Computed values

crystal	case	theory	remark	result
gaseous HfCl(NMe2)3	name: chlorotris(dimethylamido)hafnium	B2GP-PLYP-D3(BJ)//ωB97X-D3(BJ)	not checked against measurements; the ion is at best metastable; a dipole-bound anion wouldn't show in this basis	adiabatic EA -0.50 eV
gaseous GeMe2Br2	name: dibromodimethylgermane	ωB97M-V//ωB97X-D3(BJ)	-	Br 4p component of the MO emptied upon vertical ionization 68 %; C 2p component of the MO emptied upon vertical ionization 25 %; root-mean-square (RMS) radius of the orbital from which the electron is removed in vertical ionization 2.3 Å